## Zr5CN4 (Immm), point defect V_Zr^0 (site 3 of 3), 30-atom cell, from the pure elements
DFT (PBEsol) results
formation energy E_f: 4.96 eV

## Pb4S2SeTe (Pmm2), point defect Sb_Te, 1 in 4
DFT (r2SCAN) results
lattice constant a: 4.357 Å
b: 6.125 Å
lattice constant c: 8.865 Å
mean distance between the dopant and its 6 nearest neighbours: 3.131 Å
relative change in mean atomic volume: -0.510 %

## HfPd2Cu, (100)-oriented film, about 8 Å thick ({110} on the underlying tetragonal axes), with Au for the outermost Cu
DFT (PBEsol) results
work function Φ: 4.49 eV

## MnSi2 (I4/mmm)
DFT (r2SCAN) results
enthalpy of formation: -0.20 eV/atom

## RhNi3 (Pm-3m)
DFT (PBEsol) results
D(E) averaged from about 0.2 eV below to about 0.2 eV above EF: 1.739 states/eV per atom
average vF: 2.339 10⁵ m/s
electron spin polarization in an energy window around EF: -42.61 %
maximum local spin moment: 0.635 μB
magnetocrystalline anisotropy energy E_MCA (positive favors an easy axis): 0.000 meV per atom
magnetocrystalline anisotropy energy density (positive for an easy axis): 0.000 MJ/m³

## Co2Si (110) (Pnma), 7.3 Å film
hybrid DFT (HSE06) results
D(E) averaged from about 0.2 eV below to about 0.2 eV above EF: 0.122 states/eV per atom
electron spin polarization in an energy window around EF: 87.93 %
maximum local spin moment: 1.827 μB

## Ta2PdS6 (C2/m)
r²SCAN+SOC results
D(E) averaged from about 0.4 eV below to about 0.4 eV above EF: 0.105 states/eV per atom

## CdZn4Se4Te (R3m), (11-20) surface, 4.1 Å film
SOGGA results
remark: doubtful: it includes the strain energy of another functional's geometry
surface formation energy: 0.26 J/m2

## Co6HfZrTiSi6 (Fmm2)
SevenNet-0 (machine-learned potential) results
polycrystalline shear wave velocity: 2.601 km/s
ΘD (elastic): 369.0 K

## CaScCu2Ga2 (11-20) (P-3m1), 6.4 Å film
hybrid DFT (HSE06) results
D(E) averaged from about 0.2 eV below to about 0.2 eV above EF: 0.530 states/eV per atom

## ordered Ta0.75Nb0.25W2 (Cm)
PET-OMAD-S (machine-learned potential) results
K0: 250 GPa

## LiAuH2 (R-3m), (11-20) surface, 7.8 Å film
HSE12 results
ionization energy: 5.40 eV

## TiSiC2 (P-4m2)
MS-PBEl results
remark: doubtful: it includes the strain energy of another functional's geometry
enthalpy of formation: -0.13 eV/atom

## PbSn4S5 (I4), (100) surface, 4.6 Å film
hybrid DFT (HSE06) results
average nearest-neighbor distance ⟨dNN⟩: 2.543 Å
film thickness t from the outermost nuclear positions: 3.547 Å
smallest interatomic separation: 2.462 Å

## Ba3NiRu2Ir3Sb4As2 (C2)
hybrid DFT (HSE06) results
calculated band gap: 0.00 eV

## MgCd2S3 (Cm), point defect V_S^0 (site 3 of 6), 36-atom cell, from the pure elements
DFT (PBEsol) results
formation energy E_f: 2.89 eV